DFT results

Crystal & Space group & System & Functional & Remark & Result & measured \\
\hline
Na2CoAlO4 & C2/m & - & DFT-PBE & - & volume 10 Å³ per atom & - \\
Li2GaAlO4 & C2/m & (010) surface, 4.3 Å film & HSE06@PBE & - & calculated smallest direct gap 3.568 eV & - \\
Li3Sb & P63/mmc & (11-20) surface, 6.8 Å film & HSE06@PBE & - & ionization energy 4.5 eV & Li3Sb (α, Na3As type, P63/mmc): ionisation energy = 3.9 eV (photoemissive threshold) \\
monoclinic hafnium zirconate(001) & P2$_1$ & 10.6 Å thick film & DFT-PBE & - & shortest distance between two atoms 1.948 Å & - \\
monoclinic NiCu$_3$(010) & C2/m & 5.0 Å thick film & DFT (LDA) & - & work function 4.8 eV & - \\
rhombohedral GeSb$_2$Se$_2$Te$_2$ & R3m & 2D sheet, 1 layer thick & optB86b-vdW & doubtful & ionization energy 5.2 eV & - \\
Ga5SbP3As & P1 & - & PET-OMat-S+D3(BJ) (machine-learned potential) & - & volume 22 Å³ per atom & - \\
KAlTe2 & I4/mcm & - & DFT-PBEsol & - & highest zone-centre vibration of the computed cell 337.2 cm⁻¹ & - \\
rhombohedral CoNiSi$_4$(11$\bar{2}$0) & R$\bar{3}$m & 3.8 Å thick film & DFT-PBEsol & - & work function 4.7 eV & - \\
trigonal InAlAs$_2$ & P$\bar{3}$m1 & Be substitutional on Al, substitution level 1/9 & DFT-PBEsol & doubtful & density of states within about 0.4 eV of the Fermi level 0.406 states/eV per atom & - \\
rhombohedral MgZnSiGeO$_6$ & R3 & - & MACE-MPA-0 (machine-learned potential) & - & elastic constant C44 54.53 GPa; highest zone-centre vibration of the computed cell 706.9 cm⁻¹; energy of mixing from MgZnGe2O6 and MgZnSi2O6 in the R3 structure 3.165 meV/atom; Poisson's ratio (Hill average) 0.291; longitudinal speed of sound in a polycrystal 7.599 km/s; transverse speed of sound in a polycrystal 4.128 km/s & - \\
monoclinic ZnSiS$_3$(010) & Cc & 5.6 Å thick film & MACE-MPA-0 (machine-learned potential) & - & surface energy 0.4 J/m² & - \\
cubic ScCoTe & F$\bar{4}$3m & - & SevenNet-0 (machine-learned potential) & - & volume 19 Å³ per atom & - \\
O3-sodium cobalt oxide(11$\bar{2}$0) & R$\bar{3}$m & 4.4 Å thick film & PW91 & doubtful: it includes the strain energy of another functional's geometry & surface energy 1.5 J/m² & - \\
YVO4 & I41/amd & (110) surface, 7.5 Å film & DFT-PBEsol & - & ionization energy 7.5 eV & - \\
monoclinic WTeMo$_2$O$_{12}$ & Cm & - & DFT-PBE & - & electron effective mass 0.59 electron masses & - \\